{"compound": "Mg3YCu3", "system": "(0001) film, about 9 Å thick (on the ordered crystal's own axes), with Zn for the outermost Mg", "method": "PBEsol", "mean distance to the nearest neighbour [Å]": 2.570, "height between the outermost atoms [Å]": 6.216, "distance from a replaced site to the nearest atom of the rest of the film [Å]": 2.473}
{"compound": "LaIrZn", "space_group": "P-6m2", "method": "PBEsol", "lowest optical phonon at the zone centre (negative if imaginary) [cm⁻¹]": 69.41}
{"compound": "RuRhPt2Al4", "space_group": "P4mm", "system": "(110) surface, 6.5 Å film", "method": "HSE06", "density of states within about 0.2 eV of the Fermi level [states/eV per atom]": 0.248}
{"compound": "tetragonal Ag2HgSiS4", "space_group": "I-42m", "method": "r²SCANh", "volume [Å³/atom]": 22.3}
{"compound": "cubic SrPtGe", "space_group": "P213", "method": "r2SCAN", "energy of formation [eV/atom]": -1.00}
{"compound": "monoclinic HfFe6Zn6", "space_group": "C2/m", "system": "neutral zinc monovacancy (V_{Zn}) (site 3 of 3), 26-atom cell, chemical potentials of the pure elements", "method": "r²SCAN+rVV10", "remark": "doubtful: it includes the strain energy of another functional's geometry", "defect formation energy [eV]": 1.69}
{"compound": "(10-11)-oriented rhombohedral TaW2Mo2 surface", "space_group": "R-3m", "system": "d_slab = 11.2 Å", "method": "r2SCAN", "mean distance to the nearest neighbour [Å]": 2.633, "distance between the film's outermost nuclei [Å]": 10.13, "shortest distance between two atoms [Å]": 2.553}
{"compound": "tetragonal Ta4AlSi", "space_group": "P4/mcc", "system": "molybdenum at the tantalum position (Mo_{Ta}), 1 out of 16", "method": "r2SCAN", "density of states within about 0.4 eV of the Fermi level [states/eV per atom]": 0.567}
{"compound": "(100)-oriented tetragonal CaCo2B2N surface", "space_group": "I4/mmm", "system": "d_slab = 3.4 Å", "method": "HSE12s", "remark": "doubtful: this k-mesh is coarse for a metal", "work function [eV]": 3.81}
{"compound": "HgZn2Te3", "space_group": "Cm", "system": "neutral Te-on-Hg antisite, 30-atom cell", "method": "r²SCANh", "calculated widest gap near the Fermi level [eV]": 1.405, "calculated gap between filled and empty levels [eV]": 1.405}
{"compound": "RbAuCl4", "space_group": "C2/c", "system": "S substituting for Cl (4-fold site), 1 in 24", "method": "PBEsol", "net spin moment of the cell [μB]": 1, "largest spin moment on one atom [μB]": 0.542}
{"compound": "hexagonal AuInBi", "space_group": "P63mc", "method": "r²SCAN+SOC", "density of states within about 0.2 eV of the Fermi level [states/eV per atom]": 0.480}